Crystal; Space group; Functional; Result; experimental value
In5GaP6 (indium gallium phosphide); P3m1; GFN1-xTB (tight binding); frequency of the lowest Γ-point optical mode (negative values denote imaginary frequencies) 31.92 cm-1; -
CsCl-type MnPd; -; GGA-PBEsol; largest on-site spin moment 3.775 μ_B; MnPd (P4/mmm): ordered moment 4.4 μB (for Mn, neutron diffraction)